Simulation summary

Crystal, Symmetry, Case, Method, Remark, Surface formation energy [J/m^2]
(110)-oriented chalcopyrite GaAlAs2 surface, #122, -, r2SCAN+rVV10, -, 0.92
Zr3Ga5, Cmcm, (110) surface, r²SCAN, -, 1.52
VZn2, I4/mmm, (103) surface, r²SCAN, -, 1.60
TiCrC2, R-3m, (10-14) surface, r²SCAN, -, 1.52
(101)-oriented Zn2AsI surface, #122, -, r2SCAN+rVV10, -, 0.42
(100)-oriented SrCu2S2 surface, #141, -, r²SCAN, may be polar, 0.61
(401)-oriented Fe8Co2Ga surface, #12, -, r²SCAN, -, 2.42
(11-22)-oriented Ti3V2Ge3 surface, #193, -, GGA-PBEsol, -, 2.24
(40-3)-oriented Ga4SiO8 surface, #12, -, r²SCAN, -, 1.16
PbBi2Nb2O9, I4/mmm, (105) surface, r²SCAN, -, 0.68
Cd4OS3, Pmn21, (210) surface, r²SCAN, -, 0.48
(010)-oriented Zn3SeS2 surface, #9, -, r²SCAN, -, 0.47